Simulation summary

crystal & space group & functional & valence-band spin splitting [meV] & conduction band spin-splitting energy [meV] & CB spin-splitting coefficient α [eV Å] \\
\hline
Ag$_{2}$HgSiTeSe$_{3}$ & Cm & r2SCAN + spin-orbit coupling & 38 & 10 & 0.74 \\